Calculations on O2PbRuSe (space group P4/mmm) (at 15 GPa) with DFT-PBE yield an electronic density of states near the Fermi level (within about 0.2 eV) of 0.696 states/eV per atom.

Calculations on ordered Ta0.5Nb0.5 (space group R-3m) with DFT-r2SCAN yield an electronic density of states near the Fermi level (within about 0.2 eV) of 1.276 states/eV per atom and a mean Fermi velocity ⟨vF⟩ of 4.786 10⁵ m/s.

With DFT-PBE, we obtain for CoPd3Si4 (space group Pm) an electronic density of states near the Fermi level (within about 0.2 eV) of 0.290 states/eV per atom.

With r2SCAN+D3(BJ), we obtain for NbSe2Te2Y (space group P-6m2) (at 4 GPa) an electronic density of states near the Fermi level (within about 0.2 eV) of 0.873 states/eV per atom.

With DFT-PBE, we obtain for CuGaSSe (space group P3m1) (+1% biaxial strain in the (11-20) plane) an electronic density of states near the Fermi level (within about 0.2 eV) of 0.272 states/eV per atom, a mean Fermi velocity ⟨vF⟩ of 2.362 10⁵ m/s, an E_strained − E_unstrained of 1.277 meV/atom and a ⟨σ∥⟩ (tension positive) of 0.968 GPa.

With DFT (LDA), we obtain for LiS6W3 (space group P-3m1) an electronic density of states near the Fermi level (within about 0.2 eV) of 0.486 states/eV per atom.

With DFT-PBEsol, we obtain for CoNiPd (space group P3m1) an electronic density of states near the Fermi level (within about 0.2 eV) of 1.205 states/eV per atom, a mean Fermi velocity ⟨vF⟩ of 3.054 10⁵ m/s, a spin polarization near the Fermi level of -71.45 %, a maximum atom-resolved spin moment of 1.814 μ_B, an intraband plasma frequency ωp (isotropic average) of 6.386 eV and an ab-plane unscreened plasma frequency of 6.763 eV.

Calculations on Cu2PtRh (space group P4/mmm) with MS2 yield an electronic density of states near the Fermi level (within about 0.2 eV) of 1.003 states/eV per atom, a mean Fermi velocity ⟨vF⟩ of 3.010 10⁵ m/s, a spin polarization near the Fermi level of -37.17 % and a maximum atom-resolved spin moment of 0.783 μ_B.

Calculations on SeTeV (space group P-6m2) (-3.6% biaxial strain parallel to (0001)) with rev-vdW-DF2 yield an electronic density of states near the Fermi level (within about 0.2 eV) of 0.707 states/eV per atom, a spin polarization near the Fermi level of -24.92 %, a maximum atom-resolved spin moment of 0.767 μ_B, an E_strained − E_unstrained of 19.63 meV/atom and a ⟨σ∥⟩ (tension positive) of -4.182 GPa.

Calculations on B2CoFe2Ni (space group Fmm2) (biaxially strained by +2.25% in the (001) plane, cell otherwise fixed) with revPBE yield an electronic density of states near the Fermi level (within about 0.2 eV) of 0.910 states/eV per atom, a spin polarization near the Fermi level of -40.80 % and a maximum atom-resolved spin moment of 1.960 μ_B.

Calculations on SSeSn (space group R3m) with rev-vdW-DF2 (remark: doubtful: it relaxed to a cell whose proportions differ from the given one's by over 8%) yield an electronic density of states near the Fermi level (within about 0.2 eV) of 0.354 states/eV per atom and a mean Fermi velocity ⟨vF⟩ of 5.028 10⁵ m/s.

With DFT-r2SCAN, we obtain for InSbTe3 (space group Cm) (at 1 GPa) an electronic density of states near the Fermi level (within about 0.2 eV) of 0.260 states/eV per atom.

With DFT-PBE, we obtain for hexagonal WC (space group P-6m2) an electronic density of states near the Fermi level (within about 0.2 eV) of 0.144 states/eV per atom.

With PW91, we obtain for CNbSiTa (space group R3m) an electronic density of states near the Fermi level (within about 0.2 eV) of 0.682 states/eV per atom and a mean Fermi velocity ⟨vF⟩ of 4.907 10⁵ m/s.

With DFT-PBE, we obtain for Al2NP (space group P-4m2) (biaxially strained by +2.4% in the (110) plane, cell otherwise fixed) (remark: doubtful) an electronic density of states near the Fermi level (within about 0.2 eV) of 0.079 states/eV per atom.

With DFT-PBEsol, we obtain for Li2NbO6Os (space group R3) (biaxially strained by -2.4% in the (0001) plane, cell otherwise fixed) an electronic density of states near the Fermi level (within about 0.2 eV) of 0.531 states/eV per atom, a spin polarization near the Fermi level of 28.50 % and a maximum atom-resolved spin moment of 0.702 μ_B.

Calculations on δ-AuSn (space group P63/mmc) with DFT-PBE yield an electronic density of states near the Fermi level (within about 0.2 eV) of 0.341 states/eV per atom and a mean Fermi velocity ⟨vF⟩ of 11.35 10⁵ m/s.

With DFT-PBEsol, we obtain for PdSi4TaTi2 (space group Pmmm) (at 10 GPa) an electronic density of states near the Fermi level (within about 0.2 eV) of 0.647 states/eV per atom.

With PW91, we obtain for Co2GeV (space group Fm-3m) an electronic density of states near the Fermi level (within about 0.2 eV) of 0.880 states/eV per atom, a mean Fermi velocity ⟨vF⟩ of 1.825 10⁵ m/s, a spin polarization near the Fermi level of 69.76 % and a maximum atom-resolved spin moment of 1.072 μ_B.

Calculations on VTa2NbC4 (space group Pmm2) (-2.25% uniaxial strain along [100], other dimensions held) with DFT-PBEsol (remark: doubtful: the average over energy may be far from the value at the Fermi level itself, and can even change the other way) yield an electronic density of states near the Fermi level (within about 0.2 eV) of 0.393 states/eV per atom.

With DFT-PBE, we obtain for fcc La (space group Fm-3m) an electronic density of states near the Fermi level (within about 0.2 eV) of 1.935 states/eV per atom, a mean Fermi velocity ⟨vF⟩ of 3.921 10⁵ m/s, an intraband plasma frequency ωp (isotropic average) of 5.303 eV and a direction-averaged ρλ of 7.902 10⁻¹⁶ Ω m².

With DFT (LDA), we obtain for zirconium mononitride (space group P63/mmc) an electronic density of states near the Fermi level (within about 0.2 eV) of 0.273 states/eV per atom.

Calculations on cubic trivanadium silicide (+0.5% biaxial strain parallel to (111)) with DFT-r2SCAN yield an electronic density of states near the Fermi level (within about 0.2 eV) of 1.428 states/eV per atom, an E_strained − E_unstrained of 0.459 meV/atom and a ⟨σ∥⟩ (tension positive) of 1.305 GPa.

With DFT-r2SCAN, we obtain for Cu5IrTi3W (space group Amm2) (at 2 GPa) an electronic density of states near the Fermi level (within about 0.2 eV) of 0.633 states/eV per atom.